Simulation summary

linear response in PBEsol gives Ti₆AuSb in Pm-3 an electron-phonon coupling strength of 0.38.

linear response in PBEsol gives In₂Pb₄Sn in I4/mmm an electron-phonon coupling strength of 1.24.

linear response in PBEsol predicts that La₄Mg in I4/m has an electron-phonon coupling strength of 1.31.

linear response in r2SCAN gives Li3Al2 in R-3m an electron-phonon coupling strength of 0.28.

linear response in PBEsol predicts that Ti2Be in I4/mcm has an electron-phonon coupling strength of 0.35.

linear response in r2SCAN gives MoH in P6₃/mmc an electron-phonon coupling strength of 0.56.

linear response in PBEsol gives Sc₂PbC MAX phase an electron-phonon coupling strength of 0.30.

linear response in PBEsol predicts that Li₂AgSn in F-43m has an electron-phonon coupling strength of 0.34.

linear response in PBEsol gives Ba2SnSb2 in Immm an electron-phonon coupling strength of 0.75.

linear response in PBEsol gives Ba₂Sr in Cmcm an electron-phonon coupling strength of 0.23.

linear response in PBEsol gives Ag₃Sn in Pm-3m an electron-phonon coupling strength of 0.37.

linear response in PBEsol predicts that ordered BaIn₁.₅Ga₀.₅ in Cm has an electron-phonon coupling strength of 0.21.

linear response in PBEsol gives Ac2Cu in P-3m1 an electron-phonon coupling strength of 0.92.

linear response in PBEsol predicts that CuAu₅ in P4/mmm has an electron-phonon coupling strength of 0.18.

linear response in PBEsol gives YIr₂Si₂ in I4/mmm an electron-phonon coupling strength of 0.32.

linear response in PBEsol gives ThCr2Si2-type BaRu₂As₂ in I4/mmm an electron-phonon coupling strength of 0.21.

linear response in PBEsol predicts that AuSnAs in P2₁3 has an electron-phonon coupling strength of 0.33.

linear response in r2SCAN predicts that Li₂MgTl in F-43m has an electron-phonon coupling strength of 0.39.

linear response in PBEsol gives Y₂NbRu₃ in P4/mmm an electron-phonon coupling strength of 0.14.

linear response in PBEsol gives Ra₂Pt in Fd-3m an electron-phonon coupling strength of 0.30.

linear response in PBEsol gives Zr₄CuP in P4/mcc an electron-phonon coupling strength of 0.54.

linear response in PBEsol predicts that AuCu3-type ThIn₃ has an electron-phonon coupling strength of 0.30.

linear response in PBEsol gives Sc₂OsIr in Fm-3m an electron-phonon coupling strength of 0.17.

linear response in r2SCAN gives YNb₄TcRu₄ in R-3m an electron-phonon coupling strength of 1.18.

linear response in PBEsol gives La₄Ac in R-3m an electron-phonon coupling strength of 2.27.

linear response in PBEsol predicts that PdAsS in Pmn21 has an electron-phonon coupling strength of 0.53.

linear response in PBEsol gives KYPd₂P₂ in P6₃/mmc an electron-phonon coupling strength of 0.71.

linear response in PBEsol gives V3Re3OsSi in R-3m an electron-phonon coupling strength of 0.26.

linear response in PBEsol predicts that Au₂HfIn in Fm-3m has an electron-phonon coupling strength of 0.45.

linear response in PBEsol gives La₃TlO in Pm-3m an electron-phonon coupling strength of 0.35.

linear response in r2SCAN predicts that TbSc4S5 in R-3m has an electron-phonon coupling strength of 0.44.

linear response in PBEsol gives ScMg₂ in I4/mmm an electron-phonon coupling strength of 0.29.